Simulation summary

PBEsol predicts that KGaO2 in Pna21 has an ε$_{s}$ of 8.4.

PBEsol gives ordered Sn$_{0.5}$Ge$_{0.2}$Si$_{0.3}$ in No. 44 a transverse acoustic velocity v$_{T}$ in polycrystalline form of 2.351 km/s and a Debye temperature derived from elastic moduli of 258.9 K.

PBEsol gives Hg3Zn2Te5 in I-4m2 (-1.2% uniaxial strain along [001]) an E(ε) − E(0) of 0.405 meV atom⁻¹ and a longitudinal stress in uniaxial tension (+) or compression (−) of -0.335 GPa.

EV93 predicts that Li$_{2}$SScSe$_{3}$Y in No. 6 has a hole effective mass (harmonic mean over directions) of 0.589 m₀.

r2SCAN predicts that Nb$_{4}$W in No. 2 has a theoretical band gap of 0.00 eV.

PBEsol predicts that C$_{2}$Ge$_{2}$Si$_{3}$ in No. 160 (remark: without LO-TO splitting) has an ω$_{max}$(Γ) of 763 cm⁻¹.

HSE06 gives Cu$_{2}$I$_{4}$Mn in No. 121 (in the unit cell of Cu$_{2}$CoI$_{4}$) a theoretical band gap of 3.29 eV.

LDA predicts that Be$_{3}$Mn$_{3}$Se$_{4}$Te$_{2}$ in No. 156 (remark: not the ground state) has an electronic density of states near the Fermi level (within about 0.4 eV) of 0.553 states/eV per atom, a spin polarization near the Fermi level of -52.57 % and a maximum spin magnetic moment on a single atom of 4.148 μ_B.

r2SCAN predicts that AgAl$_{5}$TaTi in No. 123 has a volume of 16.2 Å³/atom.

r2SCAN predicts that Pt$_{2}$Ta in No. 63 (remark: without LO-TO splitting) has an ω$_{max}$(Γ) of 181 cm⁻¹.

HSE06 gives D022 trinickel aluminide (remark: without LO-TO splitting) an ω$_{max}$(Γ) of 333 cm⁻¹.

r2SCAN predicts that AuCuTi in No. 107 has an electronic density of states near the Fermi level (within about 0.2 eV) of 0.395 states/eV per atom, a ⟨v$_{F}$⟩ of 3.656 10⁵ m/s, a spin polarization near the Fermi level of 40.84 % and a maximum spin magnetic moment on a single atom of 0.371 μ_B.

HSE06+D3(BJ) gives ordered SnS$_{1.75}$Se$_{0.25}$ in No. 8 a volume of 22.2 Å³/atom.

PBEsol gives AuBaTe$_{3}$Y in No. 11 a shear modulus (VRH average) of 17.34 GPa, a Young's modulus (Voigt–Reuss–Hill average) of 45.02 GPa, a VRH Poisson's ratio of 0.298, a longitudinal wave velocity of the polycrystalline aggregate of 2.927 km/s and a transverse acoustic velocity v$_{T}$ in polycrystalline form of 1.569 km/s.

r2SCAN gives Ti6SeO5 in P-62m (+2% biaxial strain in the (10-10) plane) a lowest ω$_{opt}$(Γ) (< 0 if imaginary) of 154.0 cm⁻¹.

MACE-MPA-0 (machine-learned potential) predicts that thallium(I) orthovanadate in No. 44 (under uniaxial strain of +0.75% in the [100] direction) has a volume of 22.1 Å³/atom.

PBEsol predicts that InMnSn in No. 129 has a net magnetization of 0.95 μB per atom.

r2SCAN gives AlBaO$_{6}$SrW in No. 216 a ρ of 7.338 g/cm3, a nearest-neighbor distance averaged over all atoms of 2.108 Å, a cell length a of 7.837 Å, a mean nearest-neighbour (NN) distance of barium for a coordination number of 12 of 2.771 Å and a mean nearest-neighbour (NN) distance of strontium for a coordination number of 12 of 2.771 Å.

GFN1-xTB (tight binding) predicts that ordered InAs$_{0.8}$Sb$_{0.2}$ in No. 82 has a volume of 29.3 Å³/atom.

r2SCAN0 predicts that InAlAsSb in Pmm2 (-3.6% biaxial strain in the (100) plane) has a theoretical min. direct gap of 1.799 eV.

r2SCAN gives In$_{2}$NTe in No. 123 a ρ of 6.904 g/cm3, a nearest-neighbor distance averaged over all atoms of 2.805 Å, a mean nearest-neighbour (NN) distance of tellurium for a coordination number of 6 of 2.816 Å and a mean nearest-neighbour (NN) distance of nitrogen for a coordination number of 6 of 2.816 Å.

HSE06 predicts that CsNaCdS2 in P3m1 has a theoretical min. direct gap of 2.046 eV.

HSE06 gives ordered LiIn$_{0.5}$Ga$_{0.5}$S$_{2}$ in No. 82 a theoretical min. direct gap of 3.689 eV.

PBEsol gives Al5PAs2Sb2 in Imm2 an average electron effective mass of 0.34 m₀.